compound, case, functional, remark, result
reaction [Ga(C6H5N3)(H2O)5]³⁺ ⇌ [Ga(C6H5N3)(OH)(H2O)4]²⁺ + H⁺ in aqueous solution, "ligand, in any protonation state: benzotriazole", LC-ωPBE-D3(BJ)/SMD//B3LYP-D4 with no outer waters and a literature proton hydration energy, the same calculation in ωB97M-V/SMD missed its lab check; the method's mean absolute error on like measurements is 4.1 log units, negative base-10 logarithm of the acid dissociation constant at 25 °C -1.1
gaseous Co(MeCp)H⁺, "triplet, rearranged, cation of: hydrido(methylcyclopentadienyl)cobalt", ωB97X-D3(BJ), -, vibrational zero-point energy 3.361 eV